We ran SOGGA on the (10-11) RhPt4 surface [R-3m, #166] (4.8 Å thick) and found that its theoretical Eg is 0.0 eV. We ran hybrid DFT (HSE06) on V5Cr4Zn [P4/mmm, #123] and found that its theoretical Eg is 0.0 eV. When the (11-20) surface of La2IrAg [R-3m] (4.2 Å film) is calculated with hybrid DFT (HSE06), the theoretical Eg is 0.0 eV. When the (0001) surface of PtPd3Bi8 [R-3] (3.9 Å film) is calculated with hybrid DFT (HSE06), the theoretical Eg is 0.0 eV. We ran HSE03 on the (110) HfRhPdSn surface [F-43m, #216] (9.2 Å thick) and found that its theoretical Eg is 0.0 eV. We ran GW (G0W0@PBE) on the (001) surface of Sr2CdO3 [Immm] (10.4 Å film) and found that its theoretical Eg is 2.2 eV. We ran BEEF-vdW on Mo2C [R-3m, #166] and found that its theoretical Eg is 0.0 eV. Measurements on Mo2C (hexagonal, L'3 type, P63/mmc) find a band gap of 0 eV (a metal, no gap). When the (010) Cu2CdIn2Se5 surface [Cm, #8] (6.2 Å thick) is calculated with N12 (remark: doubtful: the gap is so narrow that the bands may be crossed or inverted), the theoretical Eg is 0.0 eV. We ran r2SCAN+rVV10 on the (100) ZrAl2Si surface [I4/mmm, #139] (7.7 Å thick) and found that its theoretical Eg is 0.0 eV. When an atomically thin sheet of TaBSe [R-3m, #166] (2 ML) is calculated with HSE06+D3(BJ), the theoretical Eg is 0.0 eV. We ran DFT (r2SCAN) on CaPdAg [Imma, #74] and found that its theoretical Eg is 0.0 eV. We ran HISS on the (001) TiPd4Ni3Ge4 surface [P-42m, #111] (19.2 Å thick) and found that its theoretical Eg is 0.0 eV.